First-principles data

| compound | space group | method | calculated smallest direct gap [eV] |
|---|---|---|---|
| HgZn5Se6 | Pm | r2SCAN | 1.124 |